According to WC, hexagonal AgAlO2 (space group P6_3/mmc, no. 194) (+4.5% biaxial strain in (0001), no Poisson relaxation) has an E(ε) − E(0) of 47.28 meV atom⁻¹ and a mean biaxial stress (tension positive) of 13.70 GPa. At the PET-OMat-S (machine-learned potential) level, a two-dimensional structure of WMoS2Te2 (+1% equibiaxial in-plane strain) shows an E(ε) − E(0) of 2.391 meV atom⁻¹ and an average in-plane stress σ_2D (+ tensile, − compressive) of 1.140 N/m. At the PBEsol level, hexagonal Ir5B4 (space group P6_3/mmc, no. 194) (+3% biaxial strain in (0001), no Poisson relaxation) (remark: doubtful) shows an E(ε) − E(0) of 42.13 meV atom⁻¹. According to bond-order (force field), CdZnTe2 (space group R3m) (+2.25% shear strain between [1-100] and [11-20]) has an E(ε) − E(0) of 0.768 meV atom⁻¹ and a tangential stress of 0.376 GPa. At the PBE+D3 level, hexagonal Zn5C2Te (space group P-62m, no. 189) (biaxially strained by -1% in the (0001) plane) shows an E(ε) − E(0) of 1.810 meV atom⁻¹ and a mean biaxial stress (tension positive) of -1.752 GPa. At the SevenNet-0 (machine-learned potential) level, monoclinic InAl3O6 (space group Cm, no. 8) (biaxially strained by +1% in the (001) plane) shows an E(ε) − E(0) of 2.010 meV atom⁻¹ and a mean biaxial stress (tension positive) of 2.943 GPa. At the LDA level, trigonal Al5GaN6 (space group P31m, no. 157) (uniaxially strained by -4.5% along [0001]) shows an E(ε) − E(0) of 21.36 meV atom⁻¹ and a σ (uniaxial, tension positive) of -13.81 GPa. According to PBEsol, SnGe3 (space group P-6m2) (-2% biaxial strain in the (0001) plane) has an E(ε) − E(0) of 9.747 meV atom⁻¹ and a mean biaxial stress (tension positive) of -3.045 GPa. According to MACE-MPA-0 (machine-learned potential), tetragonal Pb2SnTiO6 (space group P4mm, no. 99) (biaxially strained by -2% in the (001) plane) (remark: doubtful: it relaxed to a cell whose proportions differ from the given one's by over 8%) has an E(ε) − E(0) of -3.691 meV atom⁻¹ and a mean biaxial stress (tension positive) of 1.703 GPa. At the MACE-MPA-0 (machine-learned potential) level, tetragonal MoGeSi (space group I4mm, no. 107) (ε = +1.5% along [001], all other strain components zero) shows an E(ε) − E(0) of 3.646 meV atom⁻¹ and a σ (uniaxial, tension positive) of 5.261 GPa. At the SevenNet-0 (machine-learned potential) level, layered perovskite K2NiF4 (shear strain of +1.5% between the [100] and [001] directions) shows an E(ε) − E(0) of 0.172 meV atom⁻¹ and a tangential stress of 0.232 GPa. According to PET-OMat-S (machine-learned potential), theta-Al2O3 (space group C2/m) (-0.8% uniaxial strain along [010]) has an E(ε) − E(0) of 0.702 meV atom⁻¹ and a σ (uniaxial, tension positive) of -2.882 GPa.